amorphous Zr78P22 was studied in DFT (r2SCAN) (remark: a learned potential made the glass), where its harmonic specific heat at 100 K equals 0.198 J g⁻¹ K⁻¹, its harmonic specific heat at 150 K equals 0.250 J g⁻¹ K⁻¹, its harmonic specific heat at 200 K equals 0.276 J g⁻¹ K⁻¹, its harmonic specific heat at 250 K equals 0.290 J g⁻¹ K⁻¹, its harmonic specific heat at 300 K equals 0.299 J g⁻¹ K⁻¹ and its harmonic specific heat at 400 K equals 0.308 J g⁻¹ K⁻¹. amorphous Hf54Zr20Y15Si11 oxynitride with 35% N was studied in r2SCAN+rVV10 (remark: a learned potential made the glass), where its harmonic specific heat at 500 K equals 0.372 J g⁻¹ K⁻¹ and its harmonic specific heat at 600 K equals 0.385 J g⁻¹ K⁻¹. Within DFT (r2SCAN), amorphous W74B26 (remark: a learned potential made the glass) is found to have a harmonic specific heat at 100 K of 0.0975 J g⁻¹ K⁻¹, a harmonic specific heat at 150 K of 0.122 J g⁻¹ K⁻¹, a harmonic specific heat at 200 K of 0.137 J g⁻¹ K⁻¹, a harmonic specific heat at 250 K of 0.147 J g⁻¹ K⁻¹, a harmonic specific heat at 300 K of 0.155 J g⁻¹ K⁻¹ and a harmonic specific heat at 400 K of 0.164 J g⁻¹ K⁻¹. amorphous Zn58Ge22In14Sn6 oxide was studied in r2SCAN+rVV10 (remark: a learned potential made the glass), where its harmonic specific heat at 100 K equals 0.214 J g⁻¹ K⁻¹, its harmonic specific heat at 150 K equals 0.304 J g⁻¹ K⁻¹, its harmonic specific heat at 200 K equals 0.372 J g⁻¹ K⁻¹, its harmonic specific heat at 250 K equals 0.422 J g⁻¹ K⁻¹, its harmonic specific heat at 300 K equals 0.459 J g⁻¹ K⁻¹ and its harmonic specific heat at 400 K equals 0.507 J g⁻¹ K⁻¹. amorphous Fe48P21Co17B14 was studied in DFT (r2SCAN) (remark: a learned potential made the glass), where its harmonic specific heat at 500 K equals 0.525 J g⁻¹ K⁻¹ and its harmonic specific heat at 600 K equals 0.534 J g⁻¹ K⁻¹. Within r2SCAN+rVV10, amorphous SiB₁.₉₀₉N₁.₆₃₆ (mass density 2.821 g cm⁻³) (remark: a learned potential made the glass) is found to have a harmonic specific heat at 500 K of 1.16 J g⁻¹ K⁻¹ and a harmonic specific heat at 600 K of 1.26 J g⁻¹ K⁻¹. amorphous LaZrON (39.2 at.% La, 4.4 at.% Zr, 34.4 at.% O and 22 at.% N) was studied in r2SCAN+rVV10 (remark: a learned potential made the glass), where its harmonic specific heat at 100 K equals 0.171 J g⁻¹ K⁻¹, its harmonic specific heat at 150 K equals 0.234 J g⁻¹ K⁻¹, its harmonic specific heat at 200 K equals 0.275 J g⁻¹ K⁻¹, its harmonic specific heat at 250 K equals 0.301 J g⁻¹ K⁻¹, its harmonic specific heat at 300 K equals 0.319 J g⁻¹ K⁻¹ and its harmonic specific heat at 400 K equals 0.340 J g⁻¹ K⁻¹. amorphous titanium tantalum silicon barium oxide (Ti₀.₄₂Ta₀.₄Si₀.₁₁Ba₀.₀₇O₂.₁₃) was studied in r2SCAN+rVV10 (remark: a learned potential made the glass), where its harmonic specific heat at 100 K equals 0.164 J g⁻¹ K⁻¹, its harmonic specific heat at 150 K equals 0.248 J g⁻¹ K⁻¹, its harmonic specific heat at 200 K equals 0.315 J g⁻¹ K⁻¹, its harmonic specific heat at 250 K equals 0.367 J g⁻¹ K⁻¹, its harmonic specific heat at 300 K equals 0.406 J g⁻¹ K⁻¹ and its harmonic specific heat at 400 K equals 0.458 J g⁻¹ K⁻¹. Within r2SCAN+rVV10, amorphous silicon boron oxide (Si₀.₈₄B₀.₁₆O₁.₉₂) (remark: a learned potential made the glass) is found to have a harmonic specific heat at 500 K of 0.997 J g⁻¹ K⁻¹ and a harmonic specific heat at 600 K of 1.07 J g⁻¹ K⁻¹. Within DFT (r2SCAN), Co-P glass (21 at.% P, balance Co) (remark: a learned potential made the glass) is found to have a harmonic specific heat at 100 K of 0.237 J g⁻¹ K⁻¹, a harmonic specific heat at 150 K of 0.327 J g⁻¹ K⁻¹, a harmonic specific heat at 200 K of 0.377 J g⁻¹ K⁻¹, a harmonic specific heat at 250 K of 0.406 J g⁻¹ K⁻¹, a harmonic specific heat at 300 K of 0.423 J g⁻¹ K⁻¹ and a harmonic specific heat at 400 K of 0.442 J g⁻¹ K⁻¹. amorphous Co85Nb10Zr5 was studied in DFT (r2SCAN) (remark: a learned potential made the glass; some cells are partly ordered), where its harmonic specific heat at 100 K equals 0.225 J g⁻¹ K⁻¹, its harmonic specific heat at 150 K equals 0.296 J g⁻¹ K⁻¹, its harmonic specific heat at 200 K equals 0.332 J g⁻¹ K⁻¹, its harmonic specific heat at 250 K equals 0.351 J g⁻¹ K⁻¹, its harmonic specific heat at 300 K equals 0.362 J g⁻¹ K⁻¹ and its harmonic specific heat at 400 K equals 0.374 J g⁻¹ K⁻¹. amorphous Te-Sb-S-Ge (27 at.% Sb, 12 at.% S and 5 at.% Ge, balance Te) was studied in r2SCAN+rVV10 (remark: a learned potential made the glass), where its harmonic specific heat at 500 K equals 0.220 J g⁻¹ K⁻¹ and its harmonic specific heat at 600 K equals 0.221 J g⁻¹ K⁻¹.